Computed values

Q: What does r2SCAN+rVV10 give for MoCl5 adsorbed on a full inhibitor layer of pyridine (bound by pyridine → C5H4N* + ½ H2; 4.7 per nm²), less one molecule per cell, on bare tungsten(110) (1.48 nm² supercell) (remark: the inhibitors move aside, over an unknown barrier)?
A: The minimum Cl(molecule)–W(surface) distance is 2.44 Å, the minimum Mo(molecule)–W(surface) distance is 2.62 Å, the elevation of the precursor's Mo above the highest non-hydrogen atom of the undisturbed layer is -2.3 Å and the sum of the Bader net atomic charges over the adsorbed molecule is -1.90 e.